Simulation summary

Task: estimate the DFT-r2SCAN result for the (110) surface of SrY15Au16 (Fm-3m).
Answer: surface energy 1.04 J/m2

Task: estimate the r2SCAN+rVV10 result for monoclinic Cs2UF7 (P21/c, monoclinic) (remark: the magnetic order is undecided).
Answer: net moment 0.10 μB/atom

Task: estimate the DFT-r2SCAN result for tetragonal Y2MgCu2(1 1 0) surface (P4/mbm, tetragonal).
Answer: surface energy 1.18 J/m2

Task: estimate the an estimate of Ce³⁺'s light (r2SCAN+U ΔSCF and a learned potential's force constants, scaled to measurement) result for La2MgHfO6 (R-3).
Answer: estimated energy of Ce³⁺'s 5d-4f emission 3.35 eV

Q: What does DFT-r2SCAN give for monoclinic In2V2O7 (C2/m, monoclinic)?
A: The net moment is 0.00 μB/atom.

Q: What does r2SCAN+U give for Tb2NiMnO6 (P21/c)?
A: The volume is 10.9 Å³/atom.

Q: What does r2SCAN+D4 give for triclinic ordered GeTe0.25S0.75 (P-1, triclinic)?
A: The exfoliation energy is 24.7 meV/Å², the depth of a free layer's highest filled level below the vacuum's is 5.047 eV, the net moment of a free layer is 0 μB per nm², the calculated excess of a free layer's least direct gap over its band gap is 0.06 eV and the calculated excess of a free layer's band gap over the crystal's is 0.58 eV.

Task: estimate the DFT-r2SCAN result for tetragonal Mn2AlSi(1 1 2) surface (I4/mmm, tetragonal).
Answer: adsorption energy of whole CH4 in r2SCAN -0.05 eV

Q: What does DFT-r2SCAN give for Ba12SrAu7 (R-3)?
A: The energy of formation is -0.57 eV/atom.

Q: What does PBE0 give for spinel cobalt rhodite?
A: The volume is 10.9 Å³/atom.

Task: estimate the DFT-r2SCAN result for tetragonal K2La2Ti3O10 (I4/mmm, tetragonal).
Answer: net moment 0.00 μB/atom

Task: estimate the DFT-r2SCAN result for CrCu3Si8P12 (P1).
Answer: density 3.20 g/cm³, energy above competing phases 43 meV/atom and cohesive energy 4.12 eV/atom

Q: What does DFT-r2SCAN give for tetragonal MnIrO4 (I41md, tetragonal) (remark: the crystal is unstable)?
A: The energy to give off O2 is 2.74 eV per molecule.

Task: estimate the DFT-r2SCAN result for hexagonal RbNi2In9(20-21) surface (P6/mmm, hexagonal).
Answer: adsorption energy of whole H2 in r2SCAN -0.24 eV

Q: What does DFT-HSE06 give for CdAlSbS (Pca21)?
A: The calculated band gap is 1.87 eV.

Task: estimate the DFT-r2SCAN result for a neutral Zn-site vacancy in alpha-BaZn2As2 (Pnma, orthorhombic).
Answer: change of the net moment by a vacancy 0.00 μB

Task: estimate the the study of a defect (r2SCAN, against HSE06's band edges) result for As replacing Si in 6H-silicon carbide.
Answer: defect's formation energy in mid-gap, under the growth that favours it 1.56 eV

Task: estimate the DFT-HSE06 result for cubic Ga8BiAs7 (F-43m, cubic).
Answer: volume 24.0 Å³/atom

Task: estimate the RPA, on RPBE's structures result for orthorhombic ordered Zr0.5Ti0.5Ni(0 0 1) surface (Amm2, orthorhombic).
Answer: adsorption energy of CO in the RPA -1.83 eV

Task: estimate the DFT-r2SCAN result for orthorhombic K2AsH(1 1 1) surface (Cmcm, orthorhombic).
Answer: surface energy 0.16 J/m2

Q: What does DFT-HSE06 give for PbGa2O5 (Cmcm)?
A: The calculated band gap is 2.35 eV.

Task: estimate the DFT-r2SCAN result for triclinic Ba8Sr7MoO4(O2)14 (P1, triclinic).
Answer: shear modulus 27 GPa and Young's modulus 70 GPa

Q: What does DFT-r2SCAN give for hexagonal Nb2PdAl3 (P63/mmc, hexagonal)?
A: The volume is 15.6 Å³/atom.

Task: estimate the DFT-r2SCAN result for cubic Ti3Cd3O (Fd-3m, cubic).
Answer: density 7.29 g/cm³, energy above competing phases 187 meV/atom, cohesive energy 3.56 eV/atom and states at Fermi level 0.68 per eV per atom